scalar-relativistic Hartree-Fock run on isolated neutral Kr–Pb atom pair, different orbitals for different spins, lowest state found (remark: unlike r2SCAN's) finished: N↑ − N↓ at 0.4 Å separation = 4
scalar-relativistic CCSD(T) run on isolated neutral Br–Pb atom pair, different orbitals for different spins, lowest state found (remark: unlike r2SCAN's) finished: N↑ − N↓ at 0.7 Å separation = 1
scalar-relativistic LDA run on isolated neutral Sn–Tl atom pair, different orbitals for different spins, lowest state found (remark: unlike r2SCAN's) finished: N↑ − N↓ at 2.2 Å separation = 1
scalar-relativistic Hartree-Fock run on isolated neutral Na–Ru atom pair, different orbitals for different spins, lowest state found (remark: unlike r2SCAN's) finished: N↑ − N↓ at 0.5 Å separation = 3, N↑ − N↓ at 0.6 Å separation = 3, N↑ − N↓ at 1.6 Å separation = 3
scalar-relativistic r²SCAN run on an isolated pair of neutral Al and Rb atoms, lowest electronic state found, spin-unrestricted finished: N↑ − N↓ at 1.3 Å separation = 2, N↑ − N↓ at 1.4 Å separation = 2, N↑ − N↓ at 1.5 Å separation = 2, N↑ − N↓ at 1.6 Å separation = 2, N↑ − N↓ at 1.8 Å separation = 2, N↑ − N↓ at 2 Å separation = 2
scalar-relativistic PBE0 run on isolated neutral Fe–Lu atom pair, different orbitals for different spins, lowest state found (remark: unlike r2SCAN's) finished: N↑ − N↓ at 2 Å separation = 3
scalar-relativistic MP2 run on isolated neutral Ru–Pt atom pair, different orbitals for different spins, lowest state found (remark: unlike r2SCAN's) finished: N↑ − N↓ at 1.4 Å separation = 0.00, N↑ − N↓ at 1.8 Å separation = 2
scalar-relativistic r²SCAN run on isolated neutral Zr–Cd atom pair, different orbitals for different spins, lowest state found finished: N↑ − N↓ at 0.7 Å separation = 4, N↑ − N↓ at 0.8 Å separation = 4, N↑ − N↓ at 0.9 Å separation = 4, N↑ − N↓ at 1 Å separation = 4, N↑ − N↓ at 1.1 Å separation = 4, N↑ − N↓ at 1.2 Å separation = 4
scalar-relativistic Hartree-Fock run on an isolated pair of neutral B and Cr atoms, lowest electronic state found, spin-unrestricted (remark: unlike r2SCAN's) finished: N↑ − N↓ at 0.45 Å separation = 3, N↑ − N↓ at 0.5 Å separation = 3
scalar-relativistic MP2 run on isolated neutral Mg–Ti atom pair, different orbitals for different spins, lowest state found (remark: unlike r2SCAN's) finished: N↑ − N↓ at 1.4 Å separation = 0.00, N↑ − N↓ at 1.5 Å separation = 0.00, N↑ − N↓ at 1.6 Å separation = 0.00, N↑ − N↓ at 1.8 Å separation = 0.00
scalar-relativistic r²SCAN run on isolated neutral H–Sc atom pair, different orbitals for different spins, lowest state found finished: N↑ − N↓ at 1.2 Å separation = 0.00, N↑ − N↓ at 1.3 Å separation = 0.00, N↑ − N↓ at 1.4 Å separation = 2
scalar-relativistic ωB97M-V run on an isolated pair of neutral V and Cu atoms, lowest electronic state found, spin-unrestricted (remark: unlike r2SCAN's) finished: N↑ − N↓ at 0.5 Å separation = 0.00
scalar-relativistic MP2 run on isolated neutral Nb–Cs atom pair, different orbitals for different spins, lowest state found (remark: unlike r2SCAN's) finished: N↑ − N↓ at 0.9 Å separation = 0.00, N↑ − N↓ at 1 Å separation = 0.00
scalar-relativistic r²SCAN run on isolated neutral Br–Pt atom pair, different orbitals for different spins, lowest state found finished: N↑ − N↓ at 1.4 Å separation = 1, N↑ − N↓ at 1.5 Å separation = 1, N↑ − N↓ at 1.6 Å separation = 1, N↑ − N↓ at 1.8 Å separation = 1, N↑ − N↓ at 2 Å separation = 1, N↑ − N↓ at 2.2 Å separation = 1
scalar-relativistic r²SCAN run on isolated neutral Ba–Hg atom pair, different orbitals for different spins, lowest state found finished: N↑ − N↓ at 1.5 Å separation = 2, N↑ − N↓ at 1.6 Å separation = 2, N↑ − N↓ at 1.8 Å separation = 2, N↑ − N↓ at 2 Å separation = 2, N↑ − N↓ at 2.2 Å separation = 2, N↑ − N↓ at 2.4 Å separation = 2
scalar-relativistic Hartree-Fock run on an isolated pair of neutral Kr and Pd atoms, lowest electronic state found, spin-unrestricted (remark: unlike r2SCAN's) finished: N↑ − N↓ at 0.4 Å separation = 2, N↑ − N↓ at 0.6 Å separation = 2, N↑ − N↓ at 0.7 Å separation = 2
scalar-relativistic r²SCAN run on isolated neutral Mn–Hg atom pair, different orbitals for different spins, lowest state found (remark: spin-contaminated, so the true ground state's may differ) finished: N↑ − N↓ at 1.6 Å separation = 5, N↑ − N↓ at 1.8 Å separation = 5, N↑ − N↓ at 2 Å separation = 5
scalar-relativistic r²SCAN run on isolated neutral Rh–Re atom pair, different orbitals for different spins, lowest state found finished: N↑ − N↓ at 1.6 Å separation = 2, N↑ − N↓ at 1.8 Å separation = 4
scalar-relativistic r²SCAN run on an isolated pair of neutral Ca and Hf atoms, lowest electronic state found, spin-unrestricted finished: N↑ − N↓ at 0.3 Å separation = 2, N↑ − N↓ at 0.35 Å separation = 2, N↑ − N↓ at 0.4 Å separation = 2, N↑ − N↓ at 0.45 Å separation = 2, N↑ − N↓ at 0.5 Å separation = 2, N↑ − N↓ at 0.6 Å separation = 2
scalar-relativistic r²SCAN run on isolated neutral Co–Ge atom pair, different orbitals for different spins, lowest state found finished: N↑ − N↓ at 0.6 Å separation = 1, N↑ − N↓ at 0.7 Å separation = 3, N↑ − N↓ at 0.8 Å separation = 3, N↑ − N↓ at 0.9 Å separation = 3, N↑ − N↓ at 1 Å separation = 3, N↑ − N↓ at 1.1 Å separation = 1
scalar-relativistic CCSD(T) run on isolated neutral Co–Tl atom pair, different orbitals for different spins, lowest state found (remark: unlike r2SCAN's) finished: N↑ − N↓ at 0.8 Å separation = 0.00
scalar-relativistic Hartree-Fock run on isolated neutral S–Ge atom pair, different orbitals for different spins, lowest state found (remark: unlike r2SCAN's) finished: N↑ − N↓ at 0.3 Å separation = 2
scalar-relativistic r²SCAN run on isolated neutral He–Mo atom pair, different orbitals for different spins, lowest state found finished: N↑ − N↓ at 0.07 Å separation = 4, N↑ − N↓ at 0.1 Å separation = 4, N↑ − N↓ at 0.125 Å separation = 4, N↑ − N↓ at 0.15 Å separation = 4, N↑ − N↓ at 0.2 Å separation = 4, N↑ − N↓ at 0.25 Å separation = 4
scalar-relativistic Hartree-Fock run on isolated neutral S–Co atom pair, different orbitals for different spins, lowest state found (remark: unlike r2SCAN's) finished: N↑ − N↓ at 0.35 Å separation = 3